First-principles data

r²SCAN+rVV10 run on C2H4 adsorbed on the clean Cu(100) surface, undissociated, 0.99 molecules/nm² finished: minimum C-Cu distance between adsorbate C and surface Cu = 2.18 Å, largest Δr(C–C) upon adsorption = 0.044 Å, largest change in C-H bond length on adsorption = 0.003 Å